| formula | space group | system | method | remark | typical d$_{NN}$(Ti–Ti) [Å] | typical nearest-neighbor distance from Ti to Al [Å] | typical d$_{NN}$(Al–Al) [Å] |
|---|---|---|---|---|---|---|---|
| Al$_3$Ti | No. 139 | vacancies created by randomly removing Al atoms, 12.0 point defects per 100 sites of the D0₂₂ lattice, corresponding to 16% of the aluminum sites | GGA-PBEsol | the lattice partly rebuilt itself on relaxing; a cell changed shape, which a film might not allow; not fully relaxed | 2.98 | 2.65 | 2.67 |